Calculated properties

formula	symmetry	method	result
tetragonal SrC2	No. 139	DFT (r2SCAN)	m*_DOS,e 0.89 m_e; m*_DOS,h 5.07 m_e; smallest splitting between the lowest and next conduction bands near the conduction band minimum 4.32 eV; m*_e along the lightest axis 0.36 m_e; maximum directional electron effective mass 0.58 m_e; magnitude of the exchange splitting of the conduction band edge 0.00 eV
Zn2GeO4	R-3	r2SCAN+rVV10	m*_DOS,e 0.30 m_e; m*_DOS,h 8.89 m_e; smallest splitting between the lowest and next conduction bands near the conduction band minimum 2.71 eV; m*_e along the lightest axis 0.29 m_e; maximum directional electron effective mass 0.31 m_e; magnitude of the exchange splitting of the conduction band edge 0.00 eV
KAg2VO4	I4/mcm	r2SCAN+rVV10	m*_DOS,e 3.55 m_e; m*_DOS,h 6.29 m_e; smallest splitting between the lowest and next conduction bands near the conduction band minimum 0.77 eV; m*_e along the lightest axis 1.50 m_e; maximum directional electron effective mass 5.02 m_e; magnitude of the exchange splitting of the conduction band edge 0.00 eV
Ag31SbO16N16S8	No. 1	r2SCAN, without spin-orbit coupling, at 300 K	m*_DOS,e 0.97 m_e; m*_DOS,h 3.78 m_e